Calculated properties

With r2SCAN+rVV10, we obtain for rock salt Zn0.67Mg0.33O with uncompensated vacancies on 4.17% of the O sites (stress-free, one quasi-random Zn32Mg16O46 cell) (remark: this method missed its lab check) a ΔE relative to wurtzite of 45.8 meV per formula unit.
With LDA, we obtain for Na-Al co-doped h-BN-like ZnO (25% Na, 25% Al of cation sites), constrained to be planar (stress-free, one quasi-random Zn24Na12Al12O48 cell) (remark: not checked against measurements) a ΔE relative to wurtzite of 32.5 meV per formula unit.
With GGA-PBEsol, we obtain for zinc blende AlN with Sr on 12.5% of the cation sites and Sn on 12.5% of the cation sites (stress-free, one quasi-random Al36Sr6Sn6N48 cell) (remark: not checked against measurements) a ΔE relative to wurtzite of 37.4 meV per formula unit.
With LDA, we obtain for sphalerite-type AlN with Mg and W occupying 6.25% and 2.08% of the cation sublattice, respectively (stress-free, one quasi-random Al44Mg3WN48 cell) (remark: not checked against measurements) a ΔE relative to wurtzite of 37.6 meV per formula unit.
With LDA, we obtain for zinc-blende-type AlN alloyed with Sb at a cation fraction of 8.33% (stress-free, one quasi-random Al44Sb4N48 cell) (remark: not checked against measurements) a ΔE relative to wurtzite of 31.1 meV per formula unit.
With r2SCAN+rVV10, we obtain for rock-salt AlN co-doped with 25 at.% Mg and 25 at.% Hf (cation basis) (stress-free, one quasi-random Al24Mg12Hf12N48 cell) (remark: this method missed its lab check) a ΔE relative to wurtzite of -106.2 meV per formula unit.
With LDA, we obtain for layered hexagonal (held flat) Al0.75Sc0.25N with Si on 2.08% of the cation sites and C on 2.08% of the anion sites (stress-free, one quasi-random Al35Sc12SiCN47 cell) (remark: not checked against measurements) a ΔE relative to wurtzite of 80.4 meV per formula unit.
With GGA-PBEsol, we obtain for sphalerite-type GaN with Mg and Sn occupying 8.33% and 8.33% of the cation sublattice, respectively (stress-free, one quasi-random Ga40Mg4Sn4N48 cell) (remark: not checked against measurements) a ΔE relative to wurtzite of 4.0 meV per formula unit.
Calculations on rock salt AlN with Y on 16.7% of the cation sites (stress-free, one quasi-random Al40Y8N48 cell) with LDA (remark: the same calculation in r2SCAN+rVV10 missed its lab check) yield a ΔE relative to wurtzite of 223.8 meV per formula unit.
With HSE06 on r2SCAN+rVV10 geometries, we obtain for sphalerite-type GaN with Ca and Nb occupying 25% and 12.5% of the cation sublattice, respectively (stress-free, one quasi-random Ga30Ca12Nb6N48 cell) (remark: not checked against measurements) a ΔE relative to wurtzite of 44.3 meV per formula unit.
Calculations on sphalerite-type GaN with Li and P occupying 8.33% and 8.33% of the cation sublattice, respectively (stress-free, one quasi-random Ga40Li4P4N48 cell) with r²SCAN (remark: not checked against measurements) yield a ΔE relative to wurtzite of -60.3 meV per formula unit.
With LDA, we obtain for zinc-blende-phase Al0.67Sc0.33N alloyed with As on 4.17% of the anion sublattice (stress-free, one quasi-random Al32Sc16N46As2 cell) (remark: not checked against measurements) a ΔE relative to wurtzite of 104.4 meV per formula unit.